First-principles data

Q: What does DFT-r2SCAN give for one impact of a neutral 8 eV He atom on bare (100) face of W (incident along the normal, on a line that passes 0.53 Å from W at the top and 1.73 Å from W 1.5 Å below the top, slab at 0 K, at the moment of the greatest force on the projectile) (remark: not checked against measurements; one trajectory, not a mean)?
A: The potential energy V (zero for the slab at rest with the projectile far away) is 6.89 eV.

Task: estimate the DFT-r2SCAN result for one impact of a neutral 50 eV Ar atom on Cl/Si(100)-(2×1) (two Cl per dimer, one on each atom) (incident at 55° from the normal, on a line that passes 1.76 Å from Cl 1.9 Å above the top and 0.50 Å from Cl 1.9 Å above the top, slab at 0 K, at the moment of the greatest force on the projectile) (remark: not checked against measurements; one trajectory, not a mean).
Answer: potential energy V (zero for the slab at rest with the projectile far away) 21.65 eV

Q: What does r2SCAN+rVV10 on r2SCAN geometries give for one impact of a neutral 4 eV Xe atom on bare Pt(111) (incident at 45° from the normal, on a line that passes 1.71 Å from Pt at the top and 0.47 Å from Pt at the top, slab at 0 K, at the moment of the greatest force on the projectile) (remark: not checked against measurements; one trajectory, not a mean)?
A: The potential energy V (zero for the slab at rest with the projectile far away) is 1.13 eV.